Computed values

Formula	Case	Method	Remark	Result
MoO2Cl* → MoOCl* + O* on the Si-terminated (10-11) surface of hexagonal MoSi2	-	optB88-vdW//rev-vdW-DF2	this method puts whole depositions too far uphill	energy of reaction with all species adsorbed separately -0.05 eV
gas-phase DEA reaction WF3Cl2 + e⁻ → WF3Cl + Cl⁻	-	PBE0-D3(BJ)//ωB97X-D3(BJ)	not checked against measurements; a ground state's spin is unsure	0 K thermochemical threshold energy 0.02 eV
bare bixbyite In2O3(111)	reaction In(tfac)2* + Htfac(g) → In(tfac)3* + H* (on O) (tfac = trifluoroacetylacetonate) at a top In atom (originally bonded to 5 O), 1.78 nm² cell	rev-vdW-DF2//r2SCAN+rVV10	not checked against measurements; a state may be metastable; crowded by its periodic images	ΔE_uptake of the ligand -1.09 eV
gaseous GaMe2(OMe)⁻	doublet, anion of: methoxodimethylgallium	ωB97X-D3(BJ)	the ion is at best metastable	zero-point vibrational energy 3.016 eV
single W adatom on a 1-ML pseudomorphic Mo overlayer on Ru(0001)	-	r2SCAN+rVV10	not checked against measurements; the added element's arrangement is assumed	lowest-barrier direction's hop activation energy 0.285 eV
wurtzite AlN alloyed with Sc at 25% of the cation sites	(0001) film at +2% biaxial strain, one quasi-random Al36Sc12N48 cell, lowest unconstrained path found for polarization reversal in 48 formula units	DFT-LDA	not checked against measurements	polarisation switching barrier 61.0 meV per formula unit
W (110), bare	reaction Hf(NMe2)4 → Hf(NMe2)3* + NMe2* (Hf(NMe2)4 = tetrakis(dimethylamido)hafnium) at a full inhibitor layer of ethanol (bound by EtOH → C2H5O* + ½ H2; 6.7 per nm²), 1.48 nm² cell, gas at 10 Pa	transition-state theory on r2SCAN+rVV10	not checked against measurements; a higher saddle may lie on the way; a product has no bond to the surface, and might desorb; the inhibitors move aside, over an unknown barrier; the product can fall back, so it assumes a further step that takes 1 s; with estimated vibrations	log₁₀ of the net reaction rate per surface site (s⁻¹) at 150 °C, side reactions ignored -44.5; log₁₀ of the net reaction rate per surface site (s⁻¹) at 250 °C, side reactions ignored -38.5; log₁₀ of the net reaction rate per surface site (s⁻¹) at 350 °C, side reactions ignored -35.5
amorphous MoO3 with 4.1 OH/nm² (model of the native oxide on Mo)	reaction O-H* + HfCl4 → O-HfCl3* + HCl at a full inhibitor layer of 3-hexyne (bound by hexyne + H* → C6H11*; 2.7 per nm²), 1.46 nm² cell	optB88-vdW//r2SCAN+rVV10	not checked against measurements; one patch of a glass that a learned potential made	reaction energy including product desorption, relative to the separated reactants 0.41 eV
formation of cyclo[CH(SiH2)CHCHCHCH]* and H* from cyclo[CH(SiH3)CHCHCHCH]* on the Si termination of MnP-type RhSi(011) (lattice constants b < a < c)	-	harmonic transition-state theory on optB88-vdW//rev-vdW-DF2	the same calculation in rev-vdW-DF2 missed its lab check on barriers; a pose with a barely broken bond is lower; the barrier may be too low, as DFT didn't follow the whole path; it probably has a faster way to split	decadic logarithm of the forward rate coefficient in s⁻¹ at 200 °C 12.0; decadic logarithm of the forward rate coefficient in s⁻¹ at 300 °C 12.2; decadic logarithm of the forward rate coefficient in s⁻¹ at 400 °C 12.4
wurtzite Al0.75Sc0.25N alloyed with In at 12.5% of the cation sites	stress-free, one quasi-random Al30Sc12In6N48 cell	r2SCAN+rVV10	-	mass density ρ 3.971 g/cm3; effective polar optical phonon frequency in the plane normal to c 596 cm^-1; effective polar phonon frequency parallel to c 503 cm^-1
NH* adlayer on Sc–Si-terminated ScSi(010) (axis lengths c < a < b)	1.16 nm² cell	optB88-vdW//rev-vdW-DF2	not checked against measurements; the surface itself rearranges; lies above a mixture of thinner and denser layers in rev-vdW-DF2	average formation energy per adsorbate with respect to NH3 and H2 gases, 5.2 adsorbates/nm² -0.72 eV
AlN(10-10) with 1 ML NH2 atop surface Al and 1 ML H atop surface N (one per site)	band of the N-H stretch of weakly hydrogen-bonded NH bonded to three Al (one mode per cell) at the reacting site after the step N-H* + HfCl4 → N-HfCl3* + HCl, 0.9 nm² cell	HSE06-D3(BJ)	the product may have lower forms	ν̃_harm 3393 cm^-1